Calculated properties

Crystal & System & Theory & Remark & Result \\
\hline
CdF₂ (111) & ligand transfer F* + SiHCl(CH3)2 → Cl* + SiHF(CH3)2, which hands Cl to a top Cd atom (originally bonded to 7 F), cell area 1.50 nm² & transition-state theory on r2SCAN+rVV10 & this method missed its lab check on barriers & log10 of the pseudo-first-order rate constant in s⁻¹ per free site, from the gas at 1 Torr and 150 °C 4.1; log10 of the pseudo-first-order rate constant in s⁻¹ per free site, from the gas at 1 Torr and 250 °C 3.5; log10 of the pseudo-first-order rate constant in s⁻¹ per free site, from the gas at 1 Torr and 350 °C 3.1; log10 of the first-order rate constant in s⁻¹ for reaction of the adsorbed reactant at 150 °C 9.4; log10 of the first-order rate constant in s⁻¹ for reaction of the adsorbed reactant at 250 °C 9.9; log10 of the first-order rate constant in s⁻¹ for reaction of the adsorbed reactant at 350 °C 10.2 \\
H-covered GaN(000-1) & reaction CH3(g) + H* → CH4(g) (abstraction by a radical) at a surface N atom, H on three top atoms in four, 1.05 nm² cell & transition-state theory on RPBE//r2SCAN+rVV10 & r2SCAN+rVV10 missed its lab check on barriers & lg(r/s⁻¹) per free surface site, gas → TS, 1 Torr, 700 °C 1.6; lg(r/s⁻¹) per free surface site, gas → TS, 1 Torr, 900 °C 2.0; lg(r/s⁻¹) per free surface site, gas → TS, 1 Torr, 1100 °C 2.4 \\
Si(100)-(2×1):Cl with one Cl per dimer atom & etch step (*Si)2(*SiCl)Si• + PF5(g) → (*Si)2(*SiCl)SiF + PF4(g) (the dangling bond taking F from PF5), in-plane cell area of 1.18 nm² & transition-state theory on rev-vdW-DF2//r2SCAN+rVV10 & r2SCAN+rVV10 missed its lab check on barriers; semilocal DFT tends to lower or remove radicals' barriers & common logarithm of the rate in s⁻¹ per empty site for crossing the barrier from the gas at 1 Torr and 25 °C -4.4; common logarithm of the rate in s⁻¹ per empty site for crossing the barrier from the gas at 1 Torr and 250 °C -1.2; common logarithm of the rate in s⁻¹ per empty site for crossing the barrier from the gas at 1 Torr and 600 °C 0.7; base-10 logarithm of the first-order rate constant in s⁻¹ for reaction of the adsorbed reactant at 25 °C 3.3; base-10 logarithm of the first-order rate constant in s⁻¹ for reaction of the adsorbed reactant at 250 °C 7.5 \\
diamond(111), with one F on each top C atom & etch step (*C)3CF + HF(g) → (*C)2CF2 + *CH (HF breaking the C-C back bond), 0.88 nm² cell & transition-state theory on rev-vdW-DF2//r2SCAN+rVV10 & r2SCAN+rVV10 missed its lab check on barriers & common logarithm of the rate in s⁻¹ per empty site for crossing the barrier from the gas at 1 Torr and 25 °C -162.0; common logarithm of the rate in s⁻¹ per empty site for crossing the barrier from the gas at 1 Torr and 250 °C -91.5; common logarithm of the rate in s⁻¹ per empty site for crossing the barrier from the gas at 1 Torr and 600 °C -53.9 \\
hydroxylated β-Ga2O3(010), with 5.8 terminal OH and 5.8 bridging OH per nm² & reaction O-GaMe2* + H2O2 → O-GaMe(OMe)* + H2O (oxidant's insertion; following O-H* + GaMe3 → O-GaMe2* + CH4; the grafted Ga is bonded to one O and one OH of the surface), 1.37 nm² cell & transition-state theory on r2SCAN+rVV10 & not checked against measurements & lg(r/s⁻¹) per free surface site, gas → TS, 1 Torr, 200 °C 2.1; lg(r/s⁻¹) per free surface site, gas → TS, 1 Torr, 300 °C 1.8; lg(r/s⁻¹) per free surface site, gas → TS, 1 Torr, 400 °C 1.7; log₁₀ of the first-order rate constant for reaction from the adsorbed state, in s⁻¹, at 100 °C 0.7; log₁₀ of the first-order rate constant for reaction from the adsorbed state, in s⁻¹, at 200 °C 3.2; log₁₀ of the first-order rate constant for reaction from the adsorbed state, in s⁻¹, at 300 °C 4.9 \\
bare a-HfO₂ slab & etch step CH3F(g) → CH3 (on 1 O) + F (on 1 Hf), with the surface's O-Hf formed, and Hf-O parted (CH3F breaking its C-F bond), cell area 1.19 nm² & transition-state theory on HSE06-D3(BJ)//r2SCAN+rVV10 & not checked against measurements; one patch of a glass that a learned potential made & log10 of the pseudo-first-order rate constant in s⁻¹ per free site, from the gas at 1 Torr and 250 °C -1.6; log10 of the pseudo-first-order rate constant in s⁻¹ per free site, from the gas at 1 Torr and 600 °C -0.1; log10 of the first-order rate constant in s⁻¹ for reaction of the adsorbed reactant at 25 °C -8.2; log10 of the first-order rate constant in s⁻¹ for reaction of the adsorbed reactant at 250 °C 0.5; log10 of the first-order rate constant in s⁻¹ for reaction of the adsorbed reactant at 600 °C 5.2 \\
unpassivated clean GaAs(110) surface & reaction CBr4(g) → CBr3* + Br* (dissociative adsorption; CBr3 goes to the As atom and Br to the Ga atom) at two top atoms that face each other across a trough (bare Ga and bare As), surface supercell of 1.35 nm² & transition-state theory on rev-vdW-DF2//r2SCAN+rVV10 & r2SCAN+rVV10 missed its lab check on barriers; a spin crossing wasn't calculated; this method's largest rise lies between other states & lg(r/s⁻¹) per free surface site, gas → TS, 1 Torr, 400 °C 3.3; lg(r/s⁻¹) per free surface site, gas → TS, 1 Torr, 550 °C 3.1; lg(r/s⁻¹) per free surface site, gas → TS, 1 Torr, 700 °C 3.0; log₁₀ of the first-order rate constant for reaction from the adsorbed state, in s⁻¹, at 400 °C 11.3; log₁₀ of the first-order rate constant for reaction from the adsorbed state, in s⁻¹, at 550 °C 11.6; log₁₀ of the first-order rate constant for reaction from the adsorbed state, in s⁻¹, at 700 °C 11.9 \\
half-SH, half-H terminated Ge(100)-(2×1) surface (one of each per dimer, every SH on the same side of the row) & etch step (*Ge)2(*GeH)Ge(SH) + H2O(g) → (*Ge)(*GeH)Ge(OH)(SH) + *GeH (H2O breaking the Ge-Ge back bond), initial-state site: d(Ge–S) = 2.26 Å, d(Ge–Ge) = 2.45, 2.46, 2.50 Å, cell area 1.28 nm² & transition-state theory on HSE06-D3(BJ)//r2SCAN+rVV10 & r2SCAN+rVV10 missed its lab check on barriers & log10 of the pseudo-first-order rate constant in s⁻¹ per free site, from the gas at 1 Torr and 25 °C -21.9; log10 of the pseudo-first-order rate constant in s⁻¹ per free site, from the gas at 1 Torr and 250 °C -11.7; log10 of the pseudo-first-order rate constant in s⁻¹ per free site, from the gas at 1 Torr and 600 °C -6.2; log10 of the first-order rate constant in s⁻¹ for reaction of the adsorbed reactant at 25 °C -17.8; log10 of the first-order rate constant in s⁻¹ for reaction of the adsorbed reactant at 250 °C -5.0; log10 of the first-order rate constant in s⁻¹ for reaction of the adsorbed reactant at 600 °C 1.7 \\
low-cristobalite SiO₂(101) carrying 4.9 single (Q³) SiOH groups per 100 Å² & reaction O-B(OEt)2* + H2O → O-B(OH)(OEt)* + EtOH (co-reactant's ligand exchange; following O-H* + B(OEt)3 → O-B(OEt)2* + EtOH; the grafted B is bonded to one O of the surface), simulation cell of area 1.63 nm² & transition-state theory on HSE06-D3(BJ)//r2SCAN+rVV10 with a CCSD(T) cluster correction & r2SCAN+rVV10 missed its lab check on barriers; the products lie above the transition state & log_10 r for barrier crossing from the gas phase (r in s⁻¹ per unoccupied site, p = 1 Torr, T = 100 °C) -1.4; log_10 r for barrier crossing from the gas phase (r in s⁻¹ per unoccupied site, p = 1 Torr, T = 200 °C) -1.0; log_10 r for barrier crossing from the gas phase (r in s⁻¹ per unoccupied site, p = 1 Torr, T = 300 °C) -0.7; log_10 r for barrier crossing from the gas phase (r in s⁻¹ per unoccupied site, p = 1 Torr, T = 400 °C) -0.5; log10 of the first-order rate constant in s⁻¹ for barrier crossing from the adsorbed state at 100 °C 1.4; log10 of the first-order rate constant in s⁻¹ for barrier crossing from the adsorbed state at 200 °C 3.5 \\
β-Si₃N₄(0001) surface with 6.0 NH₂/nm² and 6.0 NH/nm² & reaction N-SiH2(NEt2)* + N2H4 → N-SiH2(NHNH2)* + HNEt2 (co-reactant's ligand exchange; following N-H* + SiH2(NEt2)2 → N-SiH2(NEt2)* + HNEt2; the grafted Si is bonded to one NH of the surface), simulation cell of area 1.50 nm² & transition-state theory on r2SCAN+rVV10 & this method missed its lab check on barriers & log_10 r for barrier crossing from the gas phase (r in s⁻¹ per unoccupied site, p = 1 Torr, T = 100 °C) -11.3; log_10 r for barrier crossing from the gas phase (r in s⁻¹ per unoccupied site, p = 1 Torr, T = 200 °C) -8.6; log_10 r for barrier crossing from the gas phase (r in s⁻¹ per unoccupied site, p = 1 Torr, T = 300 °C) -6.7; log_10 r for barrier crossing from the gas phase (r in s⁻¹ per unoccupied site, p = 1 Torr, T = 400 °C) -5.4; log10 of the first-order rate constant in s⁻¹ for barrier crossing from the adsorbed state at 100 °C -6.4; log10 of the first-order rate constant in s⁻¹ for barrier crossing from the adsorbed state at 200 °C -2.5 \\
clean InAs(001)(2×4)-β2 & reaction PH3(g) → PH2* + H* (dissociative adsorption) at the two atoms of one dimer (bare As and bare As), topmost dimer, cell area 2.96 nm² & transition-state theory on HSE06-D3(BJ)//r2SCAN+rVV10 & r2SCAN+rVV10 missed its lab check on barriers & lg(r/s⁻¹) per free surface site, gas → TS, 1 Torr, 400 °C -2.4; lg(r/s⁻¹) per free surface site, gas → TS, 1 Torr, 550 °C -1.3; lg(r/s⁻¹) per free surface site, gas → TS, 1 Torr, 700 °C -0.5; log₁₀ of the first-order rate constant for reaction from the adsorbed state, in s⁻¹, at 400 °C 1.8; log₁₀ of the first-order rate constant for reaction from the adsorbed state, in s⁻¹, at 550 °C 3.8; log₁₀ of the first-order rate constant for reaction from the adsorbed state, in s⁻¹, at 700 °C 5.2 \\
Cl/Si₀.₅Ge₀.₅(100)-(2×1) at a coverage of one Cl on each dimer atom & etch step (*GeCl)(*Si)2SiCl + HCl(g) → (*GeCl)(*Si)SiCl2 + *SiH (HCl breaking the Si-Si back bond), reacting Si initially bonded to Cl (2.05 Å), Si (2.34 Å), Si (2.36 Å) and Ge (2.47 Å), breaking the 2.36 Å bond, cell area 1.22 nm² & transition-state theory on rev-vdW-DF2//r2SCAN+rVV10 & r2SCAN+rVV10 missed its lab check on barriers; one random arrangement of the alloy & common logarithm of the rate in s⁻¹ per empty site for crossing the barrier from the gas at 1 Torr and 25 °C -19.0; common logarithm of the rate in s⁻¹ per empty site for crossing the barrier from the gas at 1 Torr and 250 °C -9.6; common logarithm of the rate in s⁻¹ per empty site for crossing the barrier from the gas at 1 Torr and 600 °C -4.5; base-10 logarithm of the first-order rate constant in s⁻¹ for reaction of the adsorbed reactant at 25 °C -12.5 \\
fluorinated wurtzite ZnO(10-10), with 11.9 F per nm² & ligand transfer F* + SiFCl3 → Cl* + SiF2Cl2, which hands Cl to a top Zn atom (originally bonded to 4 F and 1 O), 1.34 nm² cell & transition-state theory on r2SCAN+rVV10 & this method missed its lab check on barriers; the surface is metastable, as it has a lower form & log10 of the pseudo-first-order rate constant in s⁻¹ per free site, from the gas at 1 Torr and 150 °C 1.0; log10 of the pseudo-first-order rate constant in s⁻¹ per free site, from the gas at 1 Torr and 250 °C 1.0; log10 of the pseudo-first-order rate constant in s⁻¹ per free site, from the gas at 1 Torr and 350 °C 1.0; log10 of the first-order rate constant in s⁻¹ for reaction of the adsorbed reactant at 150 °C 6.6; log10 of the first-order rate constant in s⁻¹ for reaction of the adsorbed reactant at 250 °C 7.6; log10 of the first-order rate constant in s⁻¹ for reaction of the adsorbed reactant at 350 °C 8.3 \\
4H-SiC(0001), with one H on each top Si atom & etch step (*C)3Si• + HCl(g) → (*C)3SiCl + H(g) (the dangling bond taking Cl from HCl), 0.98 nm² cell & transition-state theory on rev-vdW-DF2//r2SCAN+rVV10 & r2SCAN+rVV10 missed its lab check on barriers; on the hexagonally stacked one of this polytype's two terraces; semilocal DFT tends to lower or remove radicals' barriers & common logarithm of the rate in s⁻¹ per empty site for crossing the barrier from the gas at 1 Torr and 25 °C 1.5; common logarithm of the rate in s⁻¹ per empty site for crossing the barrier from the gas at 1 Torr and 250 °C 2.3; common logarithm of the rate in s⁻¹ per empty site for crossing the barrier from the gas at 1 Torr and 600 °C 2.9; base-10 logarithm of the first-order rate constant in s⁻¹ for reaction of the adsorbed reactant at 25 °C 8.0 \\
hydroxylated alpha-Al₂O₃ (0001) surface with 15.3 bridging OH groups per square nanometre & reaction O-WCl4* + H2O → O-WCl3(OH)* + HCl (co-reactant's ligand exchange; following O-H* + WCl5 → O-WCl4* + HCl; the grafted W is bonded to one O of the surface), surface supercell of 1.37 nm² & transition-state theory on r2SCAN+rVV10 & this method missed its lab check on barriers & lg(r/s⁻¹) per free surface site, gas → TS, 1 Torr, 100 °C -0.6; lg(r/s⁻¹) per free surface site, gas → TS, 1 Torr, 200 °C -0.1; lg(r/s⁻¹) per free surface site, gas → TS, 1 Torr, 300 °C 0.2; lg(r/s⁻¹) per free surface site, gas → TS, 1 Torr, 400 °C 0.5; log₁₀ of the first-order rate constant for reaction from the adsorbed state, in s⁻¹, at 100 °C 1.2; log₁₀ of the first-order rate constant for reaction from the adsorbed state, in s⁻¹, at 200 °C 3.6 \\
anatase TiO₂(001) surface hydroxylated with 4.7 singly coordinated (terminal) OH per nm² & reaction OH* + phenol → OPh* + H2O (surface group's replacement), surface supercell of 1.28 nm² & transition-state theory on RPBE//r2SCAN+rVV10 & not checked against measurements & lg(r/s⁻¹) per free surface site, gas → TS, 1 Torr, 100 °C -13.9; lg(r/s⁻¹) per free surface site, gas → TS, 1 Torr, 200 °C -11.0; lg(r/s⁻¹) per free surface site, gas → TS, 1 Torr, 300 °C -9.1; lg(r/s⁻¹) per free surface site, gas → TS, 1 Torr, 400 °C -7.7 \\